At the HSE06+D3(BJ) level, ZrPt2S2Se4 [Cm] shows a calculated E_g^dir of 1.465 eV. According to SG4, TaTiSi2 (tantalum titanium silicide) [Amm2] (using the ZrTiSi2 cell parameters) has a density of states within about 0.2 eV of the Fermi energy of 0.649 states/eV per atom, a mean Fermi speed of 3.749 10⁵ m/s, a polarization-averaged intraband plasma energy of 4.357 eV and a direction-averaged resistivity scaling figure of merit (ρ_0λ) of 11.83 10⁻¹⁶ Ω m². At the DFT (r2SCAN) level, La2YFe3Si6 (lanthanum yttrium iron silicide) [C2/m] shows an enthalpy of formation of -0.51 eV per atom. According to rVV10, Cd2ScGe (cadmium scandium germanide) [P4/mmm] (using the Mg2ScGe cell parameters) (remark: doubtful) has a mean Fermi speed of 7.067 10⁵ m/s. According to DFT-PBEsol, Ca2MgNBi [P4/mmm] (using the Ca2MgNSb cell parameters) has a lowest Γ-point phonon frequency excluding acoustic modes (imaginary reported as negative) of 90.43 cm^-1. At the DFT (r2SCAN) level, Ge2Si [I4/mcm] shows a calculated band gap of 0.00 eV. According to DFT (LDA), Ca2BaTe3 (calcium barium telluride) [P-3m1] has a hole conductivity effective mass (directional harmonic mean) of 0.309 m0. According to r2SCAN+D3(BJ)-ATM, ZrGeO4 [C2/m] has a calculated E_g^dir of 4.639 eV. At the DFT (r2SCAN) level, Cd2Si (cadmium silicide) [Fm-3m] shows an enthalpy of formation of 0.21 eV per atom. According to DFT-PBEsol, NbMo2RuN4 (niobium molybdenum ruthenium nitride) [P3m1] has a room-temperature resistivity of 55.9 uOhm cm. At the MACE-MPA-0 (machine-learned potential) level, LiY2O3H [Immm] shows a shear modulus (VRH average) of 90.87 GPa, a Hill Young's modulus E_H of 223.0 GPa, a Hill-averaged Poisson ratio of 0.227, a longitudinal acoustic velocity (polycrystalline average) of 7.046 km/s, a polycrystalline shear wave velocity of 4.187 km/s and an elastic Debye temperature θ_D of 626.4 K. At the revTPSS level, HfZrPt2S6Se2 [Cm] shows a hole conductivity effective mass (directional harmonic mean) of 1.129 m0.